Computed values

[rev-vdW-DF2] α-cristobalite SiO2(101) surface with 4.9 single silanol groups per nm², band of the C-C stretch of CH bonded to two C and Hf (mixed with the bend of CH bonded to two C and Hf; C-C stretch of CH3 bonded to C; the higher in wavenumber of 2 such; one mode per cell) at the reacting site after the step O-H* + Hf(MeCp)2Me(OMe) → O-Hf(MeCp)Me(OMe)* + MeCpH, 1.6 nm² supercell (remark: the product may have lower forms): average bond length for the stretching mode = 1.423 Å
[r2SCAN+rVV10] uncovered (110) face of molybdenum, band of the symmetric N-C stretch of CH3 bonded to N (one mode per cell) at the reacting site before the step NMe2* → NMe* + CH3* (earlier: NMe2 is adsorbed alone), 1.1 nm² supercell: average bond length for the stretching mode = 1.470 Å, k∥ (Cartesian, interatomic, along the bond) = 17.6 eV/Å²
[PBEsol] aminated monoclinic HfO2(001) with 3.8 bridging NH2 and 3.8 bridging OH per nm², band of the symmetric Si-C stretch of CH3 bonded to Si (one mode per cell) at the reacting site after the step N-H* + SiMe3(NMe2) → N-SiMe3* + HNMe2, 1.1 nm² supercell (remark: the product may have lower forms): average bond length for the stretching mode = 1.876 Å
[rev-vdW-DF2] otherwise H-covered Si(001)-2×1, band of the Si-C stretch of CH3 bonded to Si (one mode per cell) at the reacting site after the step SiH3CH3(g) → SiH3* + CH3* (at the two atoms of one dimer (bare Si and bare Ge)), 2.4 nm² cell (remark: the product may have lower forms): average bond length for the stretching mode = 1.897 Å
[r2SCAN+rVV10] a-InGaZnO4 surface at a coverage of 6.9 OH/nm², band of the O-H stretch of OH bonded to Ga (one mode per cell) at the reacting site before the step O-ZrCl3* + H2O → O-ZrCl2(OH)* + HCl (earlier: ZrCl4 binds at O-H and loses Cl as HCl), 1.2 nm² supercell (remark: one small patch, and a learned potential made the glass; other bonds also changed, which the equation doesn't show): average bond length for the stretching mode = 0.963 Å, k∥ (Cartesian, interatomic, along the bond) = 49.8 eV/Å²
[PBEsol] bare Ru(0001), band of the C-H stretch of CH bonded to two C (one mode per cell) at the reacting site before the step C5H5* + H* → CpH (earlier: CpH dissociates at a bond to H), 1.0 nm² cell: average bond length for the stretching mode = 1.111 Å
[rev-vdW-DF2] β-Si3N4(0001) with NH2 and NH coverages of 6.0 and 6.0 nm⁻², band of the symmetric N-H stretch of weakly hydrogen-bonded NH2 bonded to Si (5 modes per cell) at the reacting site before the step N-MoF5* + N2H4 → N-MoF4(NHNH2)* + HF (earlier: MoF6 binds at N-H and loses F as HF; one surface proton had also moved), 1.5 nm² supercell: average bond length for the stretching mode = 1.022 Å
[r2SCAN+rVV10] uncovered (111) face of rhodium, band of the antisymmetric C-H stretch of CH3 bonded to O (2 modes per cell) at the reacting site before the step OMe* → O* + CH3* (earlier: OMe is adsorbed alone), 1.0 nm² supercell: average bond length for the stretching mode = 1.093 Å, k∥ (Cartesian, interatomic, along the bond) = 29.8 eV/Å²
[r2SCAN+rVV10] bare m-ZrO2(-111), band of the antisymmetric Zr-O stretch of O bonded to Hf and three Zr (mixed with the Zr-O stretch of O bonded to Hf and two Zr; one mode per cell) at the reacting site after the step HfCl3* → HfCl2* + Cl* (earlier: HfCl4 dissociates at its bond to Cl), 1.3 nm² supercell (remark: the product may have lower forms): average bond length for the stretching mode = 2.347 Å, k∥ (Cartesian, interatomic, along the bond) = 2.7 eV/Å²
[PBEsol] hydroxyl-terminated α-Al2O3(0001) (15.3 μ-OH/nm²), band of the C-C stretch of CH2 bonded to C and Si (mixed with the rock of CH3 bonded to C; the higher in wavenumber of 2 such; one mode per cell) at the reacting site after the step O-H* + Si(nPr)Cl3 → O-Si(nPr)Cl2* + HCl, 1.4 nm² supercell (remark: the product may have lower forms): average bond length for the stretching mode = 1.528 Å